Calculated properties

Calculations on a (0001) slab of Nb$_{2}$PdS$_{4}$ (#166) with r2SCAN+rVV10 yield a surface energy γ of 0.20 J/m^2.

With r²SCAN, we obtain for a (010) slab of Y$_{2}$MgNiO$_{6}$ (#14) (spin-unpolarized) a surface energy γ of 1.67 J/m^2.

Calculations on a (100) slab of zinc orthoperiodate (#201) with r²SCAN (remark: may be polar) yield a surface energy γ of 1.28 J/m^2.

With r²SCAN, we obtain for a (100) slab of Ba$_{2}$ScInSnO$_{3}$ (#129) a surface energy γ of 0.53 J/m^2.

Calculations on the (102) surface of Bi4O4Se3 (Amm2) with r2SCAN+rVV10 yield a surface energy γ of 0.59 J/m^2.

With r²SCAN, we obtain for a (-111) slab of Bi$_{6}$Ti$_{4}$O$_{17}$ (#1) a surface energy γ of 0.80 J/m^2.

With PBEsol, we obtain for a (01-12) slab of delafossite copper aluminum dioxide (#166) a surface energy γ of 1.03 J/m^2.

With r2SCAN+rVV10, we obtain for a (001) slab of aurous iodide (#63) (remark: perhaps lowered by a distortion) a surface energy γ of 0.25 J/m^2.

Calculations on a (201) slab of LaNi$_{4}$Rh (#65) with r²SCAN yield a surface energy γ of 1.82 J/m^2.

With r²SCAN, we obtain for a (001) slab of ZnTi$_{28}$N$_{35}$ (#87) a surface energy γ of 1.21 J/m^2.

With r²SCAN, we obtain for the (100) surface of MnTa2O6 (P42/mnm) a surface energy γ of 1.16 J/m^2.

Calculations on the (102) surface of Sc5ZrN4 (P2/m) with r2SCAN+rVV10 yield a surface energy γ of 1.81 J/m^2.

With r²SCAN, we obtain for a (010)-oriented ordered LiBa₀.₅Sr₀.₅P surface (Pnnm) a surface energy γ of 0.59 J/m^2.

Calculations on the (01-12) surface of Co5Ge (P-3m1) with r²SCAN yield a surface energy γ of 1.89 J/m^2.

With r²SCAN, we obtain for a (111) slab of NbNiAl (#216) (spin-unpolarized) (remark: may be polar) a surface energy γ of 2.26 J/m^2.

With r2SCAN+rVV10, we obtain for a (111) slab of BaSb$_{3}$ (#12) a surface energy γ of 0.52 J/m^2.